Q: What does PBEsol on r2SCAN geometries give for interstitial Cu (Cuᵢ) diffusion in tantalum (P4₂/mnm) (remark: the same calculation in r2SCAN missed its lab check)?
A: The height of the highest saddle point above the substitutional configuration of the diffusing atom is 3.16 eV.